monoclinic ordered W0.5Mo0.5S2 (#6), under biaxial strain of +1% in the (001) plane; PBE+D3(BJ); unit-cell parameter a 5.520 Å; length of lattice vector b 3.187 Å; c 6.257 Å; crystal density 6.440 g/cm^3; avg. NN distance r_NN 2.408 Å; distance from sulfur to the closest atom in its first coordination shell 2.405 Å
monoclinic Co3PtSi2Sn2 (#6); LDA; density of states N(E) averaged over approximately E_F ± 0.2 eV 0.573 states/eV per atom
rhombohedral La2O6PbTi (#148); HSE06; calculated energy gap 3.12 eV
trigonal MgS6Zn5 (#156); HSE06@PBE; calculated minimum vertical band gap 3.517 eV